AuZnNi8Sc2 in P-4m2, 1 + 1 superlattice by SevenNet-0 (machine-learned potential) => atomic volume 13.1 Å³ per atom
Hf2B in R-3m by WC => density of states N(E) averaged over approximately E_F ± 0.4 eV 0.581 states/eV per atom
Hg3ZnSeSTe2 in P3m1, 1 + 1 superlattice by MACE-MPA-0+D3(BJ) (machine-learned potential) => atomic volume 29.8 Å³ per atom
Pt2YGe in P63/mmc by DFT (PBEsol) => density of states N(E) averaged over approximately E_F ± 0.4 eV 0.414 states/eV per atom